DFT results

1. PtAl2 (Fm-3m, no. 225), H hopping between interstitial positions: RPBE on rescaled r²SCAN geometries (remark: not checked against measurements; the saddle has a very soft mode, so its vibrations are rough) ZPE-corrected 3D migration barrier (ZPE from r2SCAN) 0.21 eV
2. TaC (Fm-3m, no. 225), O hopping between interstitial positions: r²SCAN (remark: not checked against measurements) migration energy for three-dimensional diffusion excluding zero-point energy 0.96 eV, activation barrier for 3D migration including zero-point vibrational energy 0.92 eV
3. Ti (P63/mmc, no. 194), H hopping between interstitial positions: r²SCAN (remark: this method missed its lab check on activation energies) migration energy for three-dimensional diffusion excluding zero-point energy 0.55 eV, activation barrier for 3D migration including zero-point vibrational energy 0.57 eV
4. Pd2Si (P-62m, no. 189), O hopping between interstitial positions: RPBE on rescaled r²SCAN geometries (remark: not checked against measurements; reaching this path from the most stable site may cost more) migration energy for three-dimensional diffusion excluding zero-point energy 1.55 eV, ZPE-corrected 3D migration barrier (ZPE from r2SCAN) 1.57 eV